Calculated properties

Calculations on trigonal PbGe₃C₂ [P3m1] (-1.5% (112̄0) biaxial strain) with r²SCAN yield a volume per atom of 17.5 Å³/atom.
With DD-r2SCANH, we obtain for orthorhombic Ca₃ZnO₄ [Amm2] a strong-absorption onset (α = 10 μm⁻¹) of 5.850 eV, a reflectance R at λ = 589 nm of 6.691 %, a refractive index at 589 nm of 1.698, an imaginary refractive index (589 nm) of 0.000, a refractive index at 193 nm of 2.003 and an imaginary refractive index (193 nm) of 0.297.